Computed values

crystal  symmetry  functional  remark  mixing enthalpy with respect to Fddd CaFe<sub>2</sub>C<sub>2</sub> and Fddd CaMn<sub>2</sub>C<sub>2</sub> [meV/atom]
Ca<sub>2</sub>MnFe<sub>3</sub>C<sub>4</sub>  C2  r2SCAN  doubtful: it includes the strain energy of another functional's geometry  7.856